First-principles data

Compound, Symmetry, Case, measured, Method, Least direct gap by G0W0 from r2SCAN [eV], Excess of the least direct gap over the band gap by G0W0 from r2SCAN [eV]
Cs2ThCl6, No. 225, start: r²SCAN, -, G₀W₀@r2SCAN, 8.03, 0.00
Se6Br3Cl, P1, start: r²SCAN, -, G₀W₀@r2SCAN, 1.89, 0.04
LaBO3, No. 167, -, -, G₀W₀@r2SCAN, 7.07, 0.00
vacancy-ordered double perovskite Cs2HfBr6, Fm-3m, -, -, G₀W₀@r2SCAN, 5.80, 0.02
LiHSO4, P1, -, -, G₀W₀@r2SCAN, 10.18, 0.15
LiBePO4, Pc, -, -, G₀W₀@r2SCAN, 10.42, 0.17
cubic CsK2Sb, -, start: r²SCAN, "band gap 1.0 eV (cubic, AlCu2Mn type, p-type)", G₀W₀@r2SCAN, 2.23, 0.00